Computed values

Task: estimate the r²SCAN+rVV10 shifted to the HSE06 gap result for C13H13ClCuN2O2 [P-1].
Answer: refractive index in the long-wavelength limit 1.96, high-frequency dielectric constant ε∞ 3.84, n at 589 nm 2.17, optical anisotropy Δn in the long-wavelength limit 0.655, optical anisotropy Δn (589 nm) 1.010 and direct absorption onset at α = 1 μm⁻¹ 2.41 eV

Q: What does r²SCAN give for AgCuPO4 [P2_1/c]?
A: The mean combined spin moment of each Cu atom and the polarization it induces is 1 Bohr magnetons.